DFT results

- InAs0.6875P0.3125/InAs on InAs(001): HSE06 + SOC conduction band lineup (InAs measured from InAs<sub>0.6875</sub>P<sub>0.3125</sub>) -0.138 eV, valence band lineup (InAs<sub>0.6875</sub>P<sub>0.3125</sub> measured from InAs) -0.073 eV, calculated energy gap of InAs<sub>0.6875</sub>P<sub>0.3125</sub> 0.511 eV, calculated energy gap of InAs 0.300 eV